{"compound": "zircon-type scandium vanadate", "space_group": "I4₁/amd", "system": "Hᵢ", "method": "r2SCAN with HSE06 band edges", "remark": "further charges may be stable", "transition level ε(1+/0) measured from the VBM [eV]": 3.15, "donor ionization energy (1+/0) [eV]": 1.01}